{"compound": "C6Cl4O2", "space_group": "P2_1/c, no. 14", "system": "+4.5% biaxial strain in (001), no Poisson relaxation", "method": "r2SCAN+D3(BJ)", "total energy per atom referenced to zero strain [meV atom⁻¹]": 3.873, "avg. in-plane stress (+ = tension) [GPa]": 0.663}
{"compound": "Cr2Ba3O8", "space_group": "R-3m, no. 166", "system": "(10-10) plane strained biaxially by +0.75%", "method": "SevenNet-0 (machine-learned potential)", "total energy per atom referenced to zero strain [meV atom⁻¹]": 0.425, "avg. in-plane stress (+ = tension) [GPa]": 0.567}
{"compound": "C4H20Cl6Ir2O6", "space_group": "P-1", "system": "+1.6% biaxial strain in the (001) plane", "method": "rVV10", "total energy per atom referenced to zero strain [meV atom⁻¹]": 0.511, "avg. in-plane stress (+ = tension) [GPa]": 0.423}
{"compound": "Au2GeSe3", "space_group": "Cmc2_1, no. 36", "system": "(100) plane strained biaxially by +1.5%", "method": "SevenNet-l3i5+D3(BJ) (machine-learned potential)", "total energy per atom referenced to zero strain [meV atom⁻¹]": 1.365, "avg. in-plane stress (+ = tension) [GPa]": 0.592}
{"compound": "cubic SnK2Cl6", "system": "(001) plane strained biaxially by -2%", "method": "PBEsol", "total energy per atom referenced to zero strain [meV atom⁻¹]": 2.286, "avg. in-plane stress (+ = tension) [GPa]": -0.538}
{"compound": "ordered BaLaCuSe1.5S1.5", "space_group": "Pm, no. 6", "system": "+4.5% biaxial strain in (001), no Poisson relaxation", "method": "PET-MAD-S 1.6+D3(BJ) (machine-learned potential)", "total energy per atom referenced to zero strain [meV atom⁻¹]": 35.68, "avg. in-plane stress (+ = tension) [GPa]": 4.134}
{"compound": "Al4GaN2P3", "space_group": "I-4m2, no. 119", "system": "ε_[001] = -0.5%, uniaxial", "method": "TM", "total energy per atom referenced to zero strain [meV atom⁻¹]": 0.096, "applied uniaxial stress (σ > 0 for tension) [GPa]": -0.338}
{"compound": "PdPt3Se8", "space_group": "R-3", "system": "+0.8% biaxial strain in the (0001) plane", "method": "PET-OMat-S (machine-learned potential)", "total energy per atom referenced to zero strain [meV atom⁻¹]": 0.478, "avg. in-plane stress (+ = tension) [GPa]": 0.444}